Q: What does HSE give for interstitial oxygen near the interfaces of SiO2 with the two polar faces of 4H-SiC (model 3) (SiO2/4H-SiC interface 1 (Si face, (0001)), 5.6 Å into the 4H-SiC, bonded to 1 C and 2 Si for q = +2, to 4 Si for q = -2) (remark: one site in one model; a metastable level; a charge may be bound only by the small cell; its depth differs with its charge; this method missed its lab check)?
A: The thermodynamic transition level ε(-1/-2) relative to the 4H-SiC valence band maximum is 1.76 eV, the EC − ε(-1/-2) of 4H-SiC is 1.37 eV, the -1/-2 CTL referenced to the VBM of amorphous SiO2 is 4.21 eV and the trap level (-1/-2) below EC of a-SiO2 is 3.26 eV.